DFT-r2SCAN run on monoclinic In2MgO5Sr (C2/m) finished: calculated E_gap = 2.34 eV
r²SCAN+rVV10 run on HgGaBiSe (P63mc) finished: incompressibility = 46 GPa
DFT-PBEsol run on antiperovskite CGaMn3 finished: calculated density = 7.70 g/cm^3, energy above the lowest-energy combination of other phases = 21 meV per atom, electronic DOS g(E_F) = 0.64 per eV per atom
DFT-r2SCAN run on NbMn4Ga2C3 (R-3m) finished: incompressibility = 165 GPa
DFT-r2SCAN run on Nb6CrGa3N2 (R32) finished: G-modulus = 118 GPa, elastic modulus (E) = 297 GPa
r²SCAN+U run on ZnNi4NbO8 (R3m) finished: magnetic moment = 0.21 μB/atom
DFT-HSE06 run on rhombohedral Ca3IrO6 (R-3) finished: calculated E_gap = 2.25 eV
DFT-r2SCAN run on Cd2Au2S3 (P-6m2) finished: enthalpy of formation = -0.38 eV/atom
DFT-r2SCAN run on triclinic AlMo3N5 (P-1) finished: calculated density = 6.99 g/cm^3, energy above the lowest-energy combination of other phases = 36 meV per atom, cohesion energy = 5.70 eV/atom, electronic DOS g(E_F) = 0.07 per eV per atom
r²SCAN+rVV10 run on monoclinic As6Hf3Mo (P2_1/m) finished: volume per atom = 18.4 Å^3/atom
r²SCAN+rVV10 run on cubic Al2Cu3Ga3P2Se6 (I-43m) finished: G-modulus = 36 GPa, elastic modulus (E) = 94 GPa
DFT-r2SCAN run on rhombohedral CrRhSn2 (R-3m) finished: largest local moment = 3.04 Bohr magnetons, magnetisation μ_0M = 0.00 T, absolute value of the spin polarization at E_F = 0.00 %